## InAlBSb3 [Pmn21]
r2SCAN+D3(BJ)-ATM results
cell volume per atom: 26.6 A^3/atom

## Ga2AlN3 [No. 119], -1.5% isotropic strain within the (110) plane
PBEsol results
static dielectric constant: 9.6

## Mg2Cd2Zn2Se5S [No. 5]
r2SCAN results
remark: without LO-TO splitting
maximum zone-center phonon frequency (no LO-TO splitting): 331 cm⁻¹

## La4Cd3Ga [No. 166]
HSE06 results
formation energy from the elements: -0.44 eV per atom

## CsHgInI6 [No. 149]
MS-B86bl results
theoretical Eg^dir: 1.833 eV

## Ba5Mg [No. 123]
r2SCAN results
ρ0 × λ (∥ c): 63.51 10⁻¹⁶ Ω m²

## Rb2Na2MgZn3As4 [Fmm2]
BEEF-vdW results
cell volume per atom: 26.5 A^3/atom

## Zr2MgIn [No. 65]
r2SCAN results
ρ(300 K): 21.2 μΩ cm